Calculations on WMoTe4 (Pm) (-1% biaxial strain in the (001) plane) with PBE+D3(BJ) yield a longest Mo bond length in the first coordination shell of 2.844 Å and a lattice strain Δd/d<sub>0</sub> of the (001) planes of 1.661 %.
Calculations on InSe<sub>4</sub>Ta (Cmmm, orthorhombic) with r²SCAN+SOC yield a D(E) averaged from about 0.2 eV below to about 0.2 eV above E<sub>F</sub> of 0.167 states/eV per atom.
With HSE06@PBE, we obtain for ordered In<sub>0.5</sub>GaAl<sub>0.5</sub>O<sub>3</sub> (R3, rhombohedral) a calculated band-gap energy of 4.0 eV.
With DFT (PBEsol), we obtain for ordered Ga<sub>0.5</sub>Al<sub>0.5</sub>BN<sub>2</sub> (P3m1, trigonal) an orientationally averaged effective hole mass (harmonic average) of 1.097 m₀.
With GW (G₀W₀@PBE), we obtain for ordered Ga<sub>0.5</sub>Al<sub>0.5</sub>N (P3m1, trigonal) (-1% (0001) biaxial strain) a calculated band-gap energy of 4.4 eV.
Calculations on bcc Fe (Im-3m) (+1.5% biaxial strain in the (111) plane) with WC yield a D(E) averaged from about 0.2 eV below to about 0.2 eV above E<sub>F</sub> of 0.941 states/eV per atom, a mean Fermi speed of 4.164 10⁵ m/s, a spin polarisation in the vicinity of the Fermi level of 44.55 % and a maximum atom-resolved spin moment of 2.115 Bohr magnetons. Experimentally, unstrained Fe (α, Im-3m) has an ordered moment of 2.175 μB (for Fe, 300 K, spin moment).
With r2SCAN meta-GGA, we obtain for O<sub>6</sub>PbSrTiZr (F-43m, cubic) a calculated band-gap energy of 3.0 eV.
Calculations on HfMoN2 (P-6m2) with PET-OMat-S (machine-learned potential) yield a volume of 13 Å³/atom.